| Crystal | Case | Functional | Remark | Result |
|---|---|---|---|---|
| amorphous indium gallium oxide with an atomic In:Ga ratio of 2:1 | In atom (bonded to 5 O; 3.19 Å from the defect) at interstitial H (charge +1; as a hydroxyl; nearest metals Ga at 2.4 Å, In at 2.7 Å, Ga at 2.8 Å, Ga at 3.0 Å and In at 3.2 Å) | HSE06 on r2SCAN geometries | such values missed their lab check, which had only other elements; a learned potential made the glass | ¹¹⁵In quadrupolar coupling constant C_Q -220 MHz |
| a-Al2O3 (7.2 OH/nm²) | reaction [C5HF6O2]* + MoO2Cl2 → Cl* + [C5HF6O2]MoO2Cl at a full inhibitor layer of hexafluoroacetylacetone (enol) (bound by Hhfac + OH* → C5HO2F6* + H2O; 2.7 per nm²), less one molecule per cell,, in-plane cell area 1.11 nm², pressure of the gas 10 Pa | transition-state theory on optB88-vdW//r2SCAN+rVV10 | not checked against measurements; from a constrained structure, not a true saddle; one patch of a glass that a learned potential made; the constraint may raise the top; the products lie above the transition state; the slab has a lower form; with estimated vibrations | log10 of the forward rate constant from the adsorbed state (s⁻¹) at 400 °C 2.2 |
| (100) TiO2/SnO2 SL (anatase) | 1 and 1 cation planes in turn, stress-free, space group Pmma, the ideal anatase cell's axes | GGA-PBEsol | not checked against measurements | unit cell parameter a 3.828 Å; unit cell parameter b 3.907 Å; c-axis length 10.090 Å; V/Z 37.73 Å³ |
| hydrogenated amorphous silicon carbide (SiC:H) with 42% H (modelled as Si40C44H60) | one CH4 molecule, at one cell's lowest site, centred 1.65 Å from the nearest atom of the undisturbed glass, closest contact H to H 1.92 Å | r2SCAN+rVV10 | not checked against measurements; the glass is a bond-switching model | solution energy (relative to the free gas, negative if bound) 0.39 eV; zero-point energy correction to the solution energy 0.12 eV |